When the etch step (*O)2SiF2 + HF(g) + HF(g) → (*O)SiF3 + *OH + HF(g) (HF breaking the Si-O back bond, with a second HF as the proton's relay; once the site has reacted with 1 HF) on non-crystalline SiO2 bearing 4.1 fluorine atoms per nm² (at the silicon atom that originally has 1.56 and 1.57 Å Si-F bonds and 1.60 and 1.60 Å Si-O bonds, losing the 1.60 Å bond, 1.45 nm² per cell) is calculated with rev-vdW-DF2//r2SCAN+rVV10 (remark: r2SCAN+rVV10 missed its lab check on barriers; a higher saddle may lie on the way; one patch of a glass that a learned potential made; one site of one small amorphous model; the surface is metastable, as it has a lower form), the intrinsic activation barrier (referenced to the adsorbed reactants) is 0.80 eV, the transition-state energy relative to the separated reactants is 0.01 eV and the backward barrier from the surface-bound products is 1.02 eV.